DFT results

We ran r2SCAN+rVV10 with HSE06 band edges on an O_{S} center in Ta2Sb2S7 [Imm2, no. 44] (4d site at (0, 0.11, 0.85), at the chemical potential limit giving the lowest defect formation energy) and found that its formation energy with Fermi level at valence band top (charge +2) is 1.17 eV, its formation energy with Fermi level at valence band top (charge +1) is 0.84 eV and its formation energy with Fermi level at valence band top (charge 0) is 0.85 eV.

We ran r2SCAN+U on wolframite-type MnMoO4(001) [P2/c, no. 13] (O-terminated, with O and MnMo beneath) and found that its moment within spheres of topmost atoms (Mn) is 4.08 μB.

When a V_{As}[0] center in LaAsO4 [I41/a, no. 88] (As-rich limit) is calculated with r²SCAN, the unrelaxed formation energy is 13.39 eV and the change of net moment is 1 μB.

When a V_{Ba} center in Ba3Sb2O [Pbam, no. 55] (4g (0.03, 0.17, 0), in the defect's most favourable growth limit) is calculated with r2SCAN+rVV10 with HSE06 band edges (remark: further charges may be stable), the formation energy with Fermi level in mid gap is 1.34 eV.

When FeNiRh4Al2(101) [P4/mmm, no. 123] (FeNi-terminated, with 2 Rh beneath) is calculated with r²SCAN, the work function is 3.95 eV.

We ran r²SCAN on YSi2(0001) [P6/mmm, no. 191] (Y-terminated, with 2 Si beneath) and found that its work function is 3.64 eV. Experimentally, YSi2 (phase not stated) has a work function of 3.48 eV (thermionic emission).

We ran r2SCAN with HSE06 band edges on a Mo_{In} center in In6MoO12 [R-3, no. 148] and found that its zero phonon line (hole capture at charge +2) is 2.80 eV, its relaxation energy (hole capture at charge +2) is 0.99 eV, its mean phonon energy (hole capture at charge +2) is 57 meV, its lower bound on the Huang Rhys factor (hole capture at charge +2) is 17.5, its classical barrier to nonradiative capture (hole capture at charge +2) is 0.82 eV and its emission peak if radiative (hole capture at charge +2) is 1.81 eV.

When LuNi2O4 [Fd-3m, no. 227] is calculated with r²SCAN, the magnetic moment is 0.43 μB per atom.

We ran r2SCAN with HSE06 band edges on a P_{Si} center in BaSrMgSi2O7 [P21, no. 4] (2a position (0.44, 0.47, 0.6), optimal growth conditions for forming this defect) and found that its formation energy with Fermi level in mid gap is -0.07 eV.

We ran r²SCAN on the (010) surface of Sm3Ir [Pnma] (ending in Sm over SmIr) and found that its tensile surface stress averaged over directions is 0.5 N/m.

We ran r²SCAN on Au2Ga2Sn(0001) [P63/mmc, no. 194] (Ga-terminated, with Au beneath) and found that its work function is 4.22 eV.

We ran r²SCAN on the (001) surface of Y4N2Te2Se [C2/m] (ending in Te over Y, from the bulk band edges) and found that its ionization energy is 5.51 eV.

We ran r²SCAN on HfCoGe(001) [Pnma, no. 62] (Co-terminated, with Ge beneath) and found that its surface energy is 2.13 J/m².

When the (010) surface of K2CuP4O12 [Cc] (ending in 2 O over 2 P) is calculated with r²SCAN, the surface energy is 0.59 J/m².

When FeRuO4(001) [P21/c, no. 14] (terminated by 2 O, with FeRu beneath) is calculated with r²SCAN, the surface energy is 1.31 J/m².

When a Co_{Cu} center in Cu2CdGeTeSe3 [Cm, no. 8] is calculated with r2SCAN+rVV10 with HSE06 band edges (remark: further charges may be stable), the unpaired electrons (charge +1) is 3 and the unpaired electrons (charge 0) is 2.